| formula | symmetry | case | theory | distance between the Mo-Si neighbours that the load stretches most (at 0% tensile strain) [Å] | distance between the Mo-Si neighbours that the load stretches most (at 1% tensile strain) [Å] | distance between the Mo-Si neighbours that the load stretches most (at 2.5% tensile strain) [Å] | distance between the Mo-Si neighbours that the load stretches most (at 5% tensile strain) [Å] | distance between the Mo-Si neighbours that the load stretches most (at 7.5% tensile strain) [Å] | distance between the Mo-Si neighbours that the load stretches most (at 10% tensile strain) [Å] |
|---|---|---|---|---|---|---|---|---|---|
| MoSi2 | I4/mmm | C11b structure, in tension along [101], other stresses relaxed | r2SCAN | 2.621 | 2.645 | 2.680 | 2.744 | 2.812 | 2.885 |